DFT results

hexagonal Zr₃Ti₃Ge₂As (space group P6̄2m, No. 189) / GGA-PBEsol / ΔEf -0.92 eV/atom
ScSI (space group R-3m) / rev-vdW-DF2 / ΔEf -1.81 eV/atom
Zr3Ir2AgAl3 (space group P-62m) / MS2 (remark: doubtful: it includes the strain energy of another functional's geometry) / ΔEf -0.71 eV/atom
MgCd3STe3 (space group Amm2) / HSE / ΔEf -0.71 eV/atom
Y3Ni2Ag (space group P4/mmm) / r²SCAN / ΔEf -0.33 eV/atom
trigonal Mg₂B (space group P3̄m1, No. 164) / r2SCAN+SOC / ΔEf -0.07 eV/atom
tetragonal Hf₃TiN₄ (space group I4/mmm, No. 139) / r2SCAN+SOC (remark: doubtful: it includes the strain energy of another functional's geometry) / ΔEf -1.88 eV/atom
trigonal NaHf₂N₃ (space group P3̄m1, No. 164) / PET-OMAD-S (machine-learned potential) / ΔEf -1.58 eV/atom
tetragonal Ni₅Cu (space group P4/mmm, No. 123) / BLYP / ΔEf 0.01 eV/atom
Ag2Si (space group P4/nmm) / vdW-DF3-opt1 / ΔEf 0.25 eV/atom
ZnTl2SiSe4 (space group I-42m) / GGA-PBEsol / ΔEf -0.48 eV/atom
monoclinic Au₂ZnGeS₃Te (space group Cm, No. 8) / GGA-PBEsol / ΔEf -0.18 eV/atom